Computed values

ordered InP0.5Sb0.5, thin (110)-oriented layer, ca. 9 Å thick, outermost phosphorus exchanged for nitrogen
functional: r2SCAN
E_vac − E_VBM: 4.84 eV

Pb3SSe2 (P2_1/m), (010)-oriented surface, 8.5 Å thin film
functional: PBEsol
E_vac − E_VBM: 4.65 eV

Cu2Y2O5 (C2/m), (010)-oriented surface, 5.8 Å thin film
functional: r2SCAN
E_vac − E_VBM: 4.33 eV

ordered GaP0.2As0.4Sb0.4 (Cm), (010)-oriented surface, 8.2 Å thin film
functional: HSE06
E_vac − E_VBM: 5.26 eV

Cu2SiTe3 (Fdd2), (010) surface, 12.5 Å film
functional: PBEsol
E_vac − E_VBM: 4.91 eV

boron monoselenide, isolated sheet
functional: LAK
E_vac − E_VBM: 5.97 eV

AlGa2B2P5 (Cm), (010)-oriented surface, 3.5 Å thin film
functional: r2SCAN+D4
E_vac − E_VBM: 5.83 eV

ZnCd2Se3, thin (110)-oriented layer, ~8 Å slab cut parallel to {21-30} of the hexagonal parent structure, with S occupying the outermost Se sites
functional: HSE06
E_vac − E_VBM: 6.49 eV

TlKO (C2/m), (010)-oriented surface, 7.2 Å thin film
functional: HSE06
E_vac − E_VBM: 4.00 eV

CoAuF6, isolated sheet
functional: HSE06
E_vac − E_VBM: 10.33 eV

AlHfNbO6 (P42nm), (100) surface, 7.0 Å film
functional: HSE06
E_vac − E_VBM: 8.53 eV

ordered Ba0.2Sr0.8O (C2/m), (010)-oriented surface, 3.7 Å thin film
functional: HSE06
E_vac − E_VBM: 3.96 eV

HgZnO2 (R-3m), (11-20) surface, 9.6 Å film
functional: LDA
E_vac − E_VBM: 5.82 eV

Bi2MgSr2 (Cmc2_1), (100)-oriented surface, 4.9 Å thin film
functional: HSE06
E_vac − E_VBM: 4.04 eV

MgAu2F8 (C2/m), sheet, 1 layer
functional: vdW-DF3-opt2
E_vac − E_VBM: 8.31 eV

Al2GaBP4 (P3m1), (11-20)-oriented surface, 5.5 Å thin film
functional: PBEsol
E_vac − E_VBM: 5.10 eV

scandium(III) sulfide (C2/c), (010)-oriented surface, 21.7 Å thin film
functional: HSE06
E_vac − E_VBM: 6.28 eV

dicalcium silicate (C2/c), (001)-oriented surface, 8.9 Å thin film
functional: r2SCAN+D3(BJ)
E_vac − E_VBM: 6.79 eV

Mo2WSe4Te2 (Cm), isolated sheet, 2-layer stack
functional: LDA
remark: doubtful
E_vac − E_VBM: 5.64 eV

HgAg2SiS3Te (Cm), (010)-oriented surface, 7.9 Å thin film
functional: HSEsol
E_vac − E_VBM: 6.44 eV

NaLi2AgI4 (I-42m), (100) surface, 16.5 Å film
functional: SG4
E_vac − E_VBM: 5.86 eV

InBiSe2 (R3m), (11-20) surface, 8.4 Å film
functional: HSE06
E_vac − E_VBM: 4.96 eV

LaHBr2 (P63/mmc), sheet, 2 layers
functional: LDA
E_vac − E_VBM: 7.19 eV

ZnSr2PAs, thin (100)-oriented layer, approximately 14 Å thick, indexed in the unit cell of the ordered structure
functional: HSE12+SOC
E_vac − E_VBM: 3.57 eV